Crystal; Symmetry; Case; Method; Result
ScYN₂; I4₁/amd; (110) face, d_slab = 13.3 Å; DFT-r2SCAN; calculated E_gap 0.9 eV
Al₃Ag₄; P1; -; SCAN+rVV10; electronic DOS in a window of about ±0.4 eV centered on the Fermi energy 0.293 states/eV per atom